DFT results

KNaPrNbO5 in No. 129 was studied in HSE06 (remark: 4f levels left out), where its computed minimum direct band gap equals 4.81 eV.